r2SCAN shifted to the HSE06 gap gives GdMoO5 [P21/c] a refractive index in the long-wavelength limit of 2.00, an ion-clamped dielectric constant of 3.99, a n at 589 nm of 2.05, a long-wavelength birefringence of 0.021, a Δn at 589 nm of 0.026 and a reciprocal dispersive power of 28.
r2SCAN shifted to the HSE06 gap gives Bi4Cl2I2O16Te2 [Cc] an absorption threshold for vertical transitions at α = 1 μm⁻¹ of 4.41 eV, a computed energy difference ΔE (absorption onset minus band gap) of 0.07 eV, an absorption threshold for vertical transitions at α = 10 μm⁻¹ of 4.53 eV, an absorption coefficient at 589 nm from direct transitions of 0.00 per μm and an ideal solar conversion efficiency of a 0.5 micron thick PV cell without phonon-assisted absorption of 0.0 %.
r2SCAN meta-GGA gives Mo5TiV2 [I4/mmm] a ρ × λ (worst axis) of 6.52 ×10⁻¹⁶ Ω m².
r2SCAN meta-GGA gives Zn11Zr [I41/amd] a plasma energy ħω_p of 3.51 eV, a vF,rms of 5.26 ×10⁵ m/s, a ρλ of 22.8 ×10⁻¹⁶ Ω m², a minimum unscreened plasma frequency of 3.37 eV, a maximum Drude plasma frequency of 3.77 eV and an electrical resistivity times electron mean free path (ρ·λ) for transport along the best axis of 19.4 ×10⁻¹⁶ Ω m².
r2SCAN meta-GGA predicts that Ag4F9Mg2 [C2/c] has an average QTAIM atomic volume of Ag of 18.2 Å³, an average QTAIM atomic volume of Mg of 4.6 Å³ and an average QTAIM atomic volume of F of 14.1 Å³.
r2SCAN meta-GGA predicts that Ni4SiB [Pnma] has an unscreened Drude plasma energy of 3.96 eV, a minimum Drude plasma frequency over polarization directions of 3.22 eV, a lowest plasmon energy of 16.82 eV, a solar-weighted absorptance of an optically thick sample of 45 %, a daylight transmission at 10 nm thickness of 26 % and a hyperbolic bandwidth of 0.00 eV.
HSE06 hybrid DFT predicts that Cs2S3V [Cmcm] has a computed electronic band gap of 1.95 eV.
r2SCAN meta-GGA gives ScCuGe [P63mc] a nearest-neighbour Cu–Ge distance of 2.46 Å and a nearest-neighbour Sc–Cu distance of 2.70 Å.
r2SCAN+U+rVV10 predicts that Cl5MnRb2 [I4mm] has an electron eff. mass (ab plane) of 2.5 m_e.
r2SCAN meta-GGA gives CaIn7Pd2 [I4/mmm] an absorption cross section per unit volume of a small sphere in water from 400 to 700 nm of 14 μm²/μm³ and an absorption cross section per unit volume of a small sphere in water from 700 to 1350 nm of 3.2 μm²/μm³.
r2SCAN meta-GGA predicts that SrLaRh5As2 [P4/mmm] has an intensity reflection coefficient at 450 nm of 47 %, an intensity reflection coefficient at 550 nm of 55 %, an intensity reflection coefficient at 633 nm of 60 % and an intensity reflection coefficient at 650 nm of 60 %.
r2SCAN meta-GGA predicts that InMg3Pd3 [R-3m] has an average net Bader charge per Mg atom of 1.55 e, an average net Bader charge per Pd atom of -1.61 e and an average net Bader charge per In atom of 0.20 e.